{"formula": "Fe₄Zn₃", "sg": "#139", "case": "(001)-oriented surface, 10.0 Å film", "xc": "r2SCAN meta-GGA", "magnetic moment [μB/atom]": 1.43}
{"formula": "TiCo₅", "sg": "#65", "case": "(100)-oriented surface, 7.0 Å film", "xc": "DFT-LDA", "remark": "doubtful", "magnetic moment [μB/atom]": 1.00}
{"formula": "ScFe₄As₂", "sg": "#136", "case": "(100)-oriented surface, 10.4 Å film", "xc": "r2SCAN meta-GGA", "magnetic moment [μB/atom]": 1.58}
{"formula": "Sc₃Ir₂Co", "sg": "#164", "case": "(101̄0)-oriented surface, 7.7 Å film", "xc": "r2SCAN meta-GGA", "magnetic moment [μB/atom]": 0.23}